Simulation summary

LAK on r²SCAN geometries predicts that an O atom (bonded to 3 In; 3.39 Å from the defect) at an O vacancy (charge 0; the missing O was bonded to 3 In and 1 Zn; nearest metals In at 1.5 Å, In at 2.0 Å, Zn at 2.8 Å, In at 2.8 Å and In at 3.3 Å) in amorphous InGaZnO4 of low density (5.24 g/cm³) (remark: such values missed their lab check; a learned potential made the glass) has a ¹⁷O quadrupolar coupling constant C_Q of 4.98 MHz.

LAK on r²SCAN geometries gives an O atom (bonded to 1 In, 1 Ga and 2 Zn at 1.91 to 2.25 Å) in amorphous In-Ga-Zn oxide (In:Ga:Zn = 1:1:2) (defect-free, quenched sample 1) (remark: such values missed their lab check; a learned potential made the glass; the sign means little, as η is near 1) a ¹⁷O quadrupolar coupling constant C_Q of 1.53 MHz.

LAK on r²SCAN geometries gives an O atom (bonded to 4 In; 3.57 Å from the defect) at an O vacancy (charge +2; the missing O was bonded to 4 In; nearest metals In at 2.3 Å, In at 2.4 Å, In at 2.4 Å, In at 2.8 Å and In at 3.4 Å) in non-crystalline In–Ga–Zn oxide with [In]:[Ga]:[Zn] = 10:1:1 (remark: such values missed their lab check; a learned potential made the glass) a ¹⁷O quadrupolar coupling constant C_Q of 1.89 MHz.

HSE06 on r²SCAN geometries gives an O atom (bonded to 1 Ga and 2 Zn; 3.01 Å from the defect) at interstitial H (charge +1; as a hydroxyl; nearest metals Zn at 2.6 Å, Zn at 2.7 Å, Zn at 2.8 Å, Zn at 3.0 Å and Zn at 3.0 Å) in non-crystalline Ga-Zn oxide of metal composition Ga:Zn = 1:5 (remark: such values missed their lab check; a learned potential made the glass; includes a lasting rearrangement of the glass) a ¹⁷O quadrupolar coupling constant C_Q of 5.24 MHz.

HSE06 on r²SCAN geometries predicts that an O atom (bonded to 3 Ga at 1.87 to 1.93 Å) in non-crystalline In–Ga–Zn oxide with [In]:[Ga]:[Zn] = 1:3:6 (defect-free, quenched sample 2) (remark: such values missed their lab check; a learned potential made the glass) has a ¹⁷O quadrupolar coupling constant C_Q of 5.38 MHz.

HSE06 on r²SCAN geometries gives an O atom (neighbours Zn at 1.87 Å (which has 4 O), Zn at 1.88 Å (4 O), Zn at 1.93 Å (4 O); 2.84 Å from the defect) at an O vacancy holding one H (charge -1; as H on metal; the missing O was bonded to 4 Zn; nearest metals Zn at 1.6 Å, Zn at 1.8 Å, Zn at 1.9 Å, Zn at 2.1 Å and Zn at 2.9 Å) in non-crystalline Ga-Zn oxide of metal composition Ga:Zn = 1:2 (remark: such values missed their lab check; a learned potential made the glass; it may ionize in a larger cell; metals trap two of the electrons, and in HSE06 such forms are almost never as stable as charge +1) a ¹⁷O quadrupolar coupling constant C_Q of 4.48 MHz and an electric-field-gradient (EFG) asymmetry η of 0.57.

LAK on r²SCAN geometries predicts that an O atom (bonded to 3 In; to 3 In and 1 Ga without the defect; 3.53 Å from the defect) at interstitial H (charge -1; as a hydroxyl; nearest metals In at 2.6 Å, In at 2.7 Å, In at 2.9 Å, In at 2.9 Å and Ga at 3.2 Å) in non-crystalline In–Ga–Zn oxide with [In]:[Ga]:[Zn] = 3:2:1 (remark: such values missed their lab check; a learned potential made the glass; it may ionize in a larger cell; metals trap two of the electrons, and in HSE06 such forms are almost never as stable as charge +1) has a ¹⁷O quadrupolar coupling constant C_Q of -3.14 MHz.

DFT-r2SCAN gives an O atom (bonded to 1 In, 1 Ga and 1 Zn at 1.79 to 2.11 Å) in non-crystalline In–Ga–Zn oxide with [In]:[Ga]:[Zn] = 3:1:1 (defect-free, quenched sample 4) (remark: such values missed their lab check; a learned potential made the glass) a ¹⁷O quadrupolar coupling constant C_Q of 5.62 MHz and an electric-field-gradient (EFG) asymmetry η of 0.15.

DFT-r2SCAN gives an O atom (bonded to 1 In, 2 Ga and 1 Zn; 2.64 Å from the defect) at an O vacancy (charge 0; the missing O was bonded to 3 In and 1 Zn; nearest metals Zn at 1.6 Å, In at 2.0 Å, In at 2.2 Å, In at 2.4 Å and In at 3.6 Å) in non-crystalline In–Ga–Zn oxide with [In]:[Ga]:[Zn] = 5:1:3 (remark: such values missed their lab check; a learned potential made the glass; it may ionize in a larger cell) a ¹⁷O quadrupolar coupling constant C_Q of 2.97 MHz and an electric-field-gradient (EFG) asymmetry η of 0.44.

LAK on r²SCAN geometries predicts that an O atom (bonded to 2 In and 2 Zn at 2.04 to 2.25 Å) in non-crystalline In-Zn oxide of metal composition In:Zn = 1:1 (defect-free, quenched sample 2) (remark: such values missed their lab check; a learned potential made the glass) has a ¹⁷O quadrupolar coupling constant C_Q of -2.64 MHz.

HSE06 on r²SCAN geometries gives an O atom (bonded to 2 In and 1 Ga; 3.26 Å from the defect) at interstitial H (charge +1; as a hydroxyl; nearest metals In at 2.3 Å, Ga at 2.6 Å, In at 2.6 Å, In at 2.7 Å and Ga at 2.9 Å) in non-crystalline In–Ga–Zn oxide with [In]:[Ga]:[Zn] = 2:2:1 (remark: such values missed their lab check; a learned potential made the glass) a ¹⁷O quadrupolar coupling constant C_Q of 5.84 MHz.

HSE06 on r²SCAN geometries predicts that an O atom (bonded to 3 In and 1 Ga; 2.87 Å from the defect) at interstitial H (charge -1; as a hydroxyl; nearest metals Ga at 2.5 Å, In at 2.5 Å, Ga at 2.5 Å, Ga at 2.8 Å and In at 2.9 Å) in amorphous In-Ga oxide (In:Ga = 1:5) (remark: such values missed their lab check; a learned potential made the glass; metals trap two of the electrons, and in HSE06 such forms are almost never as stable as charge +1) has a ¹⁷O quadrupolar coupling constant C_Q of 3.09 MHz.